Simulation summary

| formula | symmetry | theory | result | experiment |
|---|---|---|---|---|
| Na₂HgO₂ | I4/mmm | G0W0 from r²SCAN (with r²SCAN's spin-orbit coupling added) | calculated Eg^dir (G0W0+SOC) 3.55 eV; calculated energy difference between the lowest direct and fundamental quasiparticle gaps (G₀W₀ including spin–orbit coupling) 0.14 eV | - |
| ferroelectric RbH₂PO₄ | Fdd2 | DFT (r2SCAN) | mass per unit volume 2.85 g/cm^3; E_hull (compound itself excluded from the hull) -17 meV/atom; atomisation energy per atom 4.48 eV/atom | RbH2PO4 (I-42d): density 2.805 g/cm³ (single crystal) |